{"compound": "Ti2Zr2BiSb", "space_group": "Cmcm", "method": "LDA", "remark": "doubtful: it includes the strain energy of another functional's geometry", "E_mix (ref. TiZrBi and TiZrSb, both I4/mmm) [meV/atom]": 3.602}